Calculated properties

Formula; Symmetry; System; Functional; MLIP-BTE fraction of phonon thermal conductivity arising from intermode tunneling at 200 K [%]; Four-phonon scattering fraction for heat-carrying phonons at 200 K (BTE, MLIP) [%]; Mean free path above which phonons carry half of the heat at 200 K (Boltzmann transport, machine-learned potential) [nm]
Cs2BaHgSb2; Pmc21; temperature: 200; Boltzmann equation in PET-OMAD, on a structure that the potential relaxed and DFT didn't; 13; 11; 11.5
CuHgSBr; Pna21; temperature: 200; Boltzmann equation in PET-MAD, on a structure that the potential relaxed and DFT didn't; 19; 16; 17.9